DFT results

At the DFT-r2SCAN level, a neutral tin monovacancy (VSn) in ZnIn2SnP4 (I-42m) (Sn-rich regime) (remark: ends as P on Sn's site beside a vacancy of P) shows an energy of formation of 2.46 eV.
At the DFT-r2SCAN level, a neutral cadmium monovacancy (VCd) in CdCN2 (R-3m) (Cd-rich regime) shows an energy of formation of 3.67 eV.
According to DFT-r2SCAN, a neutral tantalum monovacancy (VTa) in Ta2C (Pnnm) (Ta-rich regime) has an energy of formation of 5.17 eV.
At the DFT-r2SCAN level, a neutral copper monovacancy (VCu) in BaYCuS3 (Cmcm) (Cu-rich regime) shows an energy of formation of 1.05 eV.